| crystal | space group | theory | least direct gap by evGW0 [eV] | measured |
|---|---|---|---|---|
| rock-salt LiCl | Fm-3m | evGW0 from r2SCAN | 9.96 | band gap 9.5 eV (rock-salt, approximate) |
| As2O3 (arsenic trioxide) | Cc, no. 9 | evGW0 from r2SCAN | 6.68 | As2O3 (monoclinic, P21/c): band gap 4.0 eV |
| Hf2N2S | Immm | evGW0 from r2SCAN | 3.46 | - |